Computed values

According to DFT-r2SCAN, Zn2SnO4 (P4122) with In on 12.5% of the Zn sites (3.1×10²¹ cm⁻³) (periodic array of neutral dopants, site beside 4 O, at the undoped r2SCAN lattice, a competing form, moved to the site beside 6 O, site symmetry 2) (remark: not checked against measurements) has a total-energy difference relative to the preferred form with 2 site symmetry of 0.08 eV, a mean NN distance d$_{NN}$ of In of 2.158 Å, a shortest bond length around In of 2.112 Å, a longest first-neighbour distance around the indium atom of 2.209 Å and a displacement of the In atom from its ideal lattice site of 0.01 Å.